DFT results

V2Rh3 (space group Immm), at 8 GPa | HSE06 hybrid DFT | calculated band gap E$_{g}$ 0.00 eV
tetragonal Ga$_{3}$B$_{4}$P$_{7}$ (space group I$\bar{4}$m2) | r2SCAN+rVV10 | calculated band gap E$_{g}$ 0.60 eV
hexagonal MoO$_{3}$ (molybdenum trioxide) (space group P6$_{3}$) | r2SCAN meta-GGA | calculated band gap E$_{g}$ 2.65 eV; vs experiment: MoO3 (Pnma): band gap = 2.9 eV (crystalline)
tetragonal TiZr$_{2}$Ru (space group I4/mmm) | HSE06 hybrid DFT | calculated band gap E$_{g}$ 0.00 eV
tetragonal K$_{2}$Cs$_{2}$SSe (space group P4mm) | B1WC | calculated band gap E$_{g}$ 2.69 eV
monoclinic CsK$_{4}$H$_{5}$ (space group C2/m), -1.5% biaxial strain in the (001) plane | DFT-LDA | calculated band gap E$_{g}$ 2.50 eV
rhombohedral BaMgCu$_{2}$ (space group R$\bar{3}$m), on the lattice of BaMgAu2 | r2SCAN+rVV10+SOC | calculated band gap E$_{g}$ 0.00 eV
tetragonal KSrSb (space group P4/nmm) | r2SCAN0 | calculated band gap E$_{g}$ 2.68 eV
Pt3TeS2Se3 (space group Cm), -1% uniaxial strain along [010] | r2SCAN+D3(BJ) | calculated band gap E$_{g}$ 0.00 eV
trigonal RbNaZn$_{2}$P$_{2}$ (space group P$\bar{3}$m1) | DFT-LDA | calculated band gap E$_{g}$ 0.88 eV
trigonal AlSnTe$_{3}$ (space group P$\bar{3}$1m), +1% biaxial strain in the (0001) plane | RS-DDH | calculated band gap E$_{g}$ 0.78 eV
monoclinic ZrTiS$_{4}$Br$_{4}$ (space group C2) | r2SCAN+rVV10 | calculated band gap E$_{g}$ 1.25 eV